DFT results

| crystal | system | functional | remark | quadrupole coupling C_Q of ¹¹⁵In [MHz] | field-gradient asymmetry η |
|---|---|---|---|---|---|
| amorphous mixed oxide of indium, gallium and zinc in the atomic proportions 2:1:3 | In atom (bonded to 6 O at 2.11 to 2.24 Å), non-defective cell, melt-quench realization 4 | r²SCAN | such values missed their lab check, which had only other elements; a learned potential made the glass | -147 | 0.59 |
| non-crystalline In-Zn oxide of metal composition In:Zn = 1:3 | In atom (bonded to 5 O; 2.91 Å from the defect) at interstitial H (charge +1; as a hydroxyl; nearest metals Zn at 2.3 Å, Zn at 2.5 Å, In at 2.6 Å, In at 2.9 Å and Zn at 2.9 Å) | r²SCAN | such values missed their lab check, which had only other elements; a learned potential made the glass; includes a lasting rearrangement of the glass | 245 | 0.59 |